First-principles data

compound & space group & system & functional & highest power factor over relaxation time (300 K) [×10¹⁰ W/(m K² s)] & highest power factor over relaxation time (600 K) [×10¹⁰ W/(m K² s)] & highest power factor over relaxation time (900 K) [×10¹⁰ W/(m K² s)] \\
\hline
Ga5As3S3 & Pmm2 & holes & r²SCAN + spin-orbit coupling & 6.5 & 12 & 17 \\